Calculated properties

In3Al2As4Sb (space group C2, monoclinic), Zn_Al defect (next to 4 As), 1 out of 6 by SevenNet-l3i5 (machine-learned potential) -> substitutional energy 0.36 eV
orthorhombic silicon(IV) selenide, Ir_Si defect, 1 out of 12 by rVV10 -> substitutional energy 2.14 eV
Ti5Nb3C2N6 (space group Pm, monoclinic), Hf_Nb defect (next to 1 C and 5 N), 1 out of 6 by r2SCAN+SOC (remark: doubtful: it includes the strain energy of another functional's geometry) -> substitutional energy -1.32 eV
Nb2CN (space group P63/mmc), B substituting for C, 1 in 8 by DFT (r2SCAN) -> substitutional energy 0.33 eV
HfZr3Sn2N2 (space group P3m1, trigonal), Na_Zr defect (site 1 of 3), 1 out of 12 by r2SCAN+SOC (remark: doubtful) -> substitutional energy 1.55 eV
CaZn11 (space group I41/amd), Ag substituting for Zn (site 1 of 3), 1 in 22 by DFT (LDA) (remark: doubtful: it includes the strain energy of another functional's geometry) -> substitutional energy -0.27 eV
BaZnGa (space group P-6m2, hexagonal), Li_Ga defect, 1 out of 8 by DFT-PBEsol -> substitutional energy 0.75 eV
La5Ir2Sn (space group Fmmm, orthorhombic), Bi_Sn defect, 1 out of 4 by DFT (r2SCAN) -> substitutional energy -0.42 eV